When TaOBr3 in P21/m is calculated with r2SCAN+rVV10, the modulus of elasticity in shear is 15 GPa and the Young's modulus E is 38 GPa.